Computed values

- triclinic ordered SnS₁.₅Te₀.₅ (space group P1), point defect Oᵢ⁰, 24-atom host supercell: r2SCAN+D3(BJ) N(E) within ~0.4 eV of EF 0.151 states/eV per atom
- tetragonal Pd₅BiSe₂ (space group I4/mmm), 2D sheet, 1 ML: DFT-LDA electron work function 4.93 eV
- rhombohedral Te₄O₉ (space group R3̄), point defect Zr_Te (6-fold site), 1 of 8 replaced: r2SCAN meta-GGA calculated maximum gap around the Fermi energy 2.604 eV, calculated E_gap (HOMO-LUMO) 0.000 eV
- orthorhombic Mn₃Fe₄Co₂Ni (space group Pmmm), (1 1 0) surface, 8.0 Å thick: HSE06 hybrid DFT calculated band gap 0.00 eV